formula, symmetry, functional, lowest optical phonon frequency at Γ (imaginary shown as negative) [cm-1]
cubic VGe (vanadium germanide), P213, GGA-PBEsol, 122.9
rhombohedral intermetallic PtNi, R-3m, MEAM (force field), 137.9
Ga4InSb5, Imm2, PET-OMAD-S (machine-learned potential), 37.18
orthorhombic intermetallic TaMo3, Immm, r²SCAN, 164.6